Computed values

Ba<sub>2</sub>La<sub>2</sub>Co<sub>4</sub>O<sub>11</sub> (Pmmm, #47) was studied in HSE06, where its density of states within about 0.4 eV of the Fermi level equals 0.100 states/eV per atom, its spin polarisation near the Fermi level equals 47.30 % and its largest spin moment on one atom equals 2.601 μB.